Task: estimate the PET-OMAD-S (machine-learned potential) result for Mg2AgLa [Fm-3m] (remark: doubtful: the cell and its end members may not have kept one structure).
Answer: Mg<sub>3</sub>La–Ag<sub>3</sub>La mixing energy (Fm-3m endmembers as reference) 41.19 meV atom⁻¹

Q: What does LDA give for MgAg2La [Fm-3m] (remark: doubtful: it includes the strain energy of another functional's geometry)?
A: The Mg<sub>3</sub>La–Ag<sub>3</sub>La mixing energy (Fm-3m endmembers as reference) is -128.0 meV atom⁻¹.